First-principles data

Formula; Symmetry; System; Theory; Result
rhombohedral GeSb2Te4 (GST124); R-3m, rhombohedral; (0001) plane strained biaxially by -0.5%; PBEsol; average volume per atom 28.7 Å^3/atom
PtTi3GeSi3; Pm; -; PET-OMat-S (machine-learned potential); lowest zone-centre optic mode frequency (negative when imaginary) 94.81 cm^-1